LAK on r2SCAN geometries run on amorphous InGaZnO4 (cooled at 3 K/ps), O atom (neighbours Zn at 1.91 Å (which has 3 O), Zn at 2.06 Å (4 O), In at 2.11 Å (6 O), In at 2.17 Å (6 O); 3.09 Å from the defect) at an O vacancy with one H 2.8 Å away (charge 0; as H on metal; the missing O was bonded to 1 Ga and 3 Zn; the metals nearest to the vacant site are Zn at 1.9 Å, In at 2.2 Å, Zn at 2.6 Å, Zn at 2.7 Å and Zn at 3.1 Å) (remark: a learned potential made the glass; it may ionize in a larger cell; this form is never the stable one in HSE06) finished: s-projected atomic spin population (PAW sphere) = 0.005 electrons, atomic p spin population (PAW sphere) = 0.039 electrons